{"formula": "Th₂HfO₆", "sg": "P2/c", "case": "(011) face", "xc": "r²SCAN", "surface energy σ [J m-2]": 1.3}
{"formula": "aluminum vanadate", "sg": "Cmcm", "case": "(011) face", "xc": "r²SCAN", "surface energy σ [J m-2]": 0.7}